Computed values

Crystal & Case & Method & Remark & Lattice constant (fixed at the lone layer's) [Å] \\
\hline
bilayer of α-In2Se3-type Ga2Se3 (fourfold side down) sliding from AbBcA BaAcB to AbBcA CbBaC stacking & sites lettered from the bottom, anions in capitals & rev-vdW-DF2 & not checked against measurements & 3.808 \\